First-principles data

the gas-phase protolysis RuCl2(CO)3 + HCOOH → Ru(HCOO)Cl(CO)3 + HCl by ωB97X-D3(BJ) → entropy of activation at 298 K with respect to the free reactants (singlet channel, 1 bar standard state) -183.3 J/(mol K), ZPE correction to the singlet barrier height measured from the isolated reactants -9.2 kJ mol⁻¹
SiF4 + CH3CH2OH → SiF3OCH2CH3 + HF (gas-phase protonolysis) by ωB97X-D3(BJ) → entropy of activation at 298 K with respect to the free reactants (singlet channel, 1 bar standard state) -159.1 J/(mol K), ZPE correction to the singlet barrier height measured from the isolated reactants -3.1 kJ mol⁻¹
protolysis reaction TiF4(g) + CH3C(O)OH(g) → Ti(CH3C(O)O)F3(g) + HF(g) by ωB97X-D3(BJ) → entropy of activation at 298 K with respect to the free reactants (singlet channel, 1 bar standard state) -160.1 J/(mol K), ZPE correction to the singlet barrier height measured from the isolated reactants -0.1 kJ mol⁻¹
metathesis reaction Si(CH3)4 + GeH4 → SiH(CH3)3 + GeH3CH3 in the gas phase by ωB97X-D3(BJ) → entropy of activation at 298 K with respect to the free reactants (singlet channel, 1 bar standard state) -131.9 J/(mol K), ZPE correction to the singlet barrier height measured from the isolated reactants 6.8 kJ mol⁻¹
gas-phase ligand exchange PtH2(MeCp)(CH3) + BH3 → PtH3(MeCp) + BH2CH3 by ωB97X-D3(BJ) → entropy of activation at 298 K with respect to the free reactants (singlet channel, 1 bar standard state) -147.0 J/(mol K), ZPE correction to the singlet barrier height measured from the isolated reactants 9.0 kJ mol⁻¹
gas-phase oxidative addition Ru(cod)(CO)2 + CH4 → RuH(CH3)(cod)(CO)2, cod: 1,5-cyclooctadiene by ωB97X-D3(BJ) → entropy of activation at 298 K with respect to the free reactants (singlet channel, 1 bar standard state) -150.7 J/(mol K), ZPE correction to the singlet barrier height measured from the isolated reactants 1.1 kJ mol⁻¹
bimolecular gas-phase abstraction step CH3 + VCl4 → CH3Cl + VCl3 by ωB97X-D3(BJ) → Δ‡S at 298 K and 1 bar (triplet path, vs. separated reactants) -105.9 J/(mol K), change in zero-point energy on going from the free reactants to the triplet transition state 6.7 kJ mol⁻¹
protolysis reaction HfCl4(g) + CH3CH(CH3)OH(g) → Hf(CH3CH(CH3)O)Cl3(g) + HCl(g) by ωB97X-D3(BJ) → entropy of activation at 298 K with respect to the free reactants (singlet channel, 1 bar standard state) -163.6 J/(mol K), ZPE correction to the singlet barrier height measured from the isolated reactants -9.5 kJ mol⁻¹
gas-phase reaction GaH2(CF3) → GaH + CHF3 by PBE0-D3(BJ) (remark: not checked against measurements) → ΔS‡ (298 K, 1 bar), one step 14 J/(mol K)
Pt(CH3)2(CO) + CH3OH → PtH(CH3O)(CH3)2(CO) (gas phase, oxidative addition) by ωB97X-D3(BJ) → entropy of activation at 298 K with respect to the free reactants (singlet channel, 1 bar standard state) -171.9 J/(mol K), ZPE correction to the singlet barrier height measured from the isolated reactants -5.0 kJ mol⁻¹
gas-phase insertion Ni(tmeda)Cl2 + SiF2 → Ni(SiClF2)(tmeda)Cl, tmeda: tetramethylethylenediamine by ωB97X-D3(BJ) (remark: spin-contaminated) → entropy of activation at 298 K with respect to the free reactants (singlet channel, 1 bar standard state) -189.4 J/(mol K), ZPE correction to the singlet barrier height measured from the isolated reactants 4.5 kJ mol⁻¹
gas-phase abstraction Ti(N(CH3)2)2Cl2 + SiH3 → Ti(N(CH3)2)2Cl + SiH3Cl by ωB97X-D3(BJ) → ΔS‡ (298 K, 1 bar, doublet path, vs. separated reactants) -168.0 J/(mol K), ZPE(TS) − ΣZPE(isolated reactants) for the doublet path 9.5 kJ mol⁻¹
gas-phase protolysis Nb(N(CH3)2)5 + CH3CH(CH3)OH → Nb(CH3CH(CH3)O)(N(CH3)2)4 + HN(CH3)2 by ωB97X-D3(BJ) → entropy of activation at 298 K with respect to the free reactants (singlet channel, 1 bar standard state) -215.2 J/(mol K), ZPE correction to the singlet barrier height measured from the isolated reactants 1.7 kJ mol⁻¹
bimolecular gas-phase abstraction step SiH3 + Ti(CH3)Cl3 → SiH3Cl + Ti(CH3)Cl2 by ωB97X-D3(BJ) → ΔS‡ (298 K, 1 bar, doublet path, vs. separated reactants) -152.1 J/(mol K), ZPE(TS) − ΣZPE(isolated reactants) for the doublet path 8.9 kJ mol⁻¹
the gas-phase silylation Pt(MeCp)(CH3)3 + SiHCl3 → Pt(SiCl3)(MeCp)(CH3)2 + CH4 by ωB97X-D3(BJ) → entropy of activation at 298 K with respect to the free reactants (singlet channel, 1 bar standard state) -187.5 J/(mol K), ZPE correction to the singlet barrier height measured from the isolated reactants -0.4 kJ mol⁻¹
InH2F + H2 → InH3 + HF (gas-phase protonolysis) by ωB97X-D3(BJ) → entropy of activation at 298 K with respect to the free reactants (singlet channel, 1 bar standard state) -114.2 J/(mol K), ZPE correction to the singlet barrier height measured from the isolated reactants 9.7 kJ mol⁻¹
Zr(OH)F3 + H2O → Zr(OH)2F2 + HF (gas-phase protonolysis) by ωB97X-D3(BJ) → entropy of activation at 298 K with respect to the free reactants (singlet channel, 1 bar standard state) -134.2 J/(mol K), ZPE correction to the singlet barrier height measured from the isolated reactants -0.3 kJ mol⁻¹
gas-phase reaction CoCp2 + C6H5OH → Co(OC6H5)Cp + CpH, second reactant: a molecular model of a phenolic hydroxyl; surface modeled: an oxidised carbon mask, or a resist by ωB97X-D3(BJ) → ΔS‡ (298 K, 1 bar, doublet path, vs. separated reactants) -177.7 J/(mol K), ZPE(TS) − ΣZPE(isolated reactants) for the doublet path -6.9 kJ mol⁻¹
gas-phase reaction MoH2Cp2 + Si(OCH3)(OSiH3)3 → MoH(CH3O)Cp2 + SiH(OSiH3)3, second reactant: a molecular model of a methoxy group; surface modeled: silica by ωB97X-D3(BJ) → entropy of activation at 298 K with respect to the free reactants (singlet channel, 1 bar standard state) -234.0 J/(mol K), ZPE correction to the singlet barrier height measured from the isolated reactants 7.6 kJ mol⁻¹
metathesis reaction WH2(CH3)4 + SiH4 → WH3(CH3)3 + SiH3CH3 in the gas phase by ωB97X-D3(BJ) → entropy of activation at 298 K with respect to the free reactants (singlet channel, 1 bar standard state) -180.9 J/(mol K), ZPE correction to the singlet barrier height measured from the isolated reactants 18.0 kJ mol⁻¹
gas-phase reaction of CrO2Cl2 with (CH3)3CNH2 giving CrO2((CH3)3CNH)Cl and HCl by ωB97X-D3(BJ) → entropy of activation at 298 K with respect to the free reactants (singlet channel, 1 bar standard state) -178.4 J/(mol K), ZPE correction to the singlet barrier height measured from the isolated reactants -6.9 kJ mol⁻¹
Rh(acac)(cod) + SiH2Cl2 → Rh(SiH2Cl)(acac)(cod)Cl (gas phase, oxidative addition), acac: acetylacetonate, cod: 1,5-cyclooctadiene by ωB97X-D3(BJ) → entropy of activation at 298 K with respect to the free reactants (singlet channel, 1 bar standard state) -190.3 J/(mol K), ZPE correction to the singlet barrier height measured from the isolated reactants 4.6 kJ mol⁻¹
the gas-phase protolysis WCl5 + CH3CH2OH → W(CH3CH2O)Cl4 + HCl by ωB97X-D3(BJ) → ΔS‡ (298 K, 1 bar, doublet path, vs. separated reactants) -167.0 J/(mol K), ZPE(TS) − ΣZPE(isolated reactants) for the doublet path -9.2 kJ mol⁻¹
metathesis reaction MoF5 + SiH(CH3)3 → MoHF4 + SiF(CH3)3 in the gas phase by ωB97X-D3(BJ) (ωB97X-V for some structures) → ΔS‡ (298 K, 1 bar, doublet path, vs. separated reactants) -182.7 J/(mol K), ZPE(TS) − ΣZPE(isolated reactants) for the doublet path 4.0 kJ mol⁻¹
Ga(C2H5)2F + HF → Ga(C2H5)F2 + C2H6 (gas-phase protonolysis) by ωB97X-D3(BJ) → entropy of activation at 298 K with respect to the free reactants (singlet channel, 1 bar standard state) -142.5 J/(mol K), ZPE correction to the singlet barrier height measured from the isolated reactants -0.1 kJ mol⁻¹
metathesis reaction GeCl(CH3)3 + Al(CH3)3 → Ge(CH3)4 + Al(CH3)2Cl in the gas phase by ωB97X-D3(BJ) → entropy of activation at 298 K with respect to the free reactants (singlet channel, 1 bar standard state) -185.6 J/(mol K), ZPE correction to the singlet barrier height measured from the isolated reactants 8.7 kJ mol⁻¹
Rh(CH2CHCH2)(CO)2 + HF → RhH(CH2CHCH2)F(CO)2 (gas phase, oxidative addition) by ωB97X-D3(BJ) → entropy of activation at 298 K with respect to the free reactants (singlet channel, 1 bar standard state) -138.1 J/(mol K), ZPE correction to the singlet barrier height measured from the isolated reactants -1.3 kJ mol⁻¹
bimolecular gas-phase abstraction step NH2 + B(CH3)3 → NH3 + B(CH2)(CH3)2 by ωB97X-D3(BJ) → ΔS‡ (298 K, 1 bar, doublet path, vs. separated reactants) -129.2 J/(mol K), ZPE(TS) − ΣZPE(isolated reactants) for the doublet path -0.6 kJ mol⁻¹
gas-phase abstraction Nb((CH3)3CN)(N(CH3)2)3 + CH3 → Nb((CH3)3CN)(CH3NCH2)(N(CH3)2)2 + CH4 by ωB97X-D3(BJ) → ΔS‡ (298 K, 1 bar, doublet path, vs. separated reactants) -127.5 J/(mol K), ZPE(TS) − ΣZPE(isolated reactants) for the doublet path -2.4 kJ mol⁻¹
the gas-phase ligand exchange SiH3Br + AlH3 → SiH4 + AlH2Br by ωB97X-D3(BJ) → entropy of activation at 298 K with respect to the free reactants (singlet channel, 1 bar standard state) -129.0 J/(mol K), ZPE correction to the singlet barrier height measured from the isolated reactants 10.3 kJ mol⁻¹
the gas-phase ligand exchange NbHCl4 + SiH4 → NbH2Cl3 + SiH3Cl by ωB97X-D3(BJ) → entropy of activation at 298 K with respect to the free reactants (singlet channel, 1 bar standard state) -146.9 J/(mol K), ZPE correction to the singlet barrier height measured from the isolated reactants 7.2 kJ mol⁻¹
the gas-phase protolysis B(CH3)3 + CH3SH → B(CH3)2(SCH3) + CH4 by ωB97X-D3(BJ) → entropy of activation at 298 K with respect to the free reactants (singlet channel, 1 bar standard state) -180.8 J/(mol K), ZPE correction to the singlet barrier height measured from the isolated reactants 7.3 kJ mol⁻¹